{"compound": "AsScSe2Te", "space_group": "R3m", "method": "r²SCAN+D3(BJ)", "mh* (harmonic average over directions) [m_0]": 0.178}
{"compound": "O8ScTa2Y", "space_group": "P2", "method": "PBEsol", "remark": "doubtful", "mh* (harmonic average over directions) [m_0]": 2.815}
{"compound": "HfO6SnSr2", "space_group": "P4/mmm", "system": "at 5 GPa", "method": "revPBE", "remark": "doubtful", "mh* (harmonic average over directions) [m_0]": 1.311}
{"compound": "CdHg2S5Zn2", "space_group": "Imm2", "system": "+1.5% biaxial strain in the (010) plane, other dimensions held", "method": "PBE+D3(BJ)", "mh* (harmonic average over directions) [m_0]": 0.213}
{"compound": "NaSb", "space_group": "P21/c", "system": "+3% uniaxial strain along [100]", "method": "PBE", "mh* (harmonic average over directions) [m_0]": 0.674, "strain-induced change in total energy [meV atom⁻¹]": 1.276, "uniaxial tensile stress (negative in compression) [GPa]": 0.550}
{"compound": "Cd5MgS2Se4", "space_group": "P3m1", "method": "r²SCAN+D3(BJ)", "mh* (harmonic average over directions) [m_0]": 0.407}
{"compound": "O6SnSr2Zr", "space_group": "Pmm2", "method": "rSCAN", "remark": "doubtful", "mh* (harmonic average over directions) [m_0]": 1.351}
{"compound": "HfSn3O8", "space_group": "C222", "system": "-2.25% biaxial strain in the (001) plane", "method": "PBEsol", "remark": "doubtful", "mh* (harmonic average over directions) [m_0]": 2.485}